At the DFT (r2SCAN) level, hexagonal Hf3Zr3RhBi2 (P-62m, #189) shows a L* (CIELAB colour) of 78, a CIELAB a* of -1, a CIELAB yellow-blue coordinate b* of 7 and a CIELAB chroma C* of 7.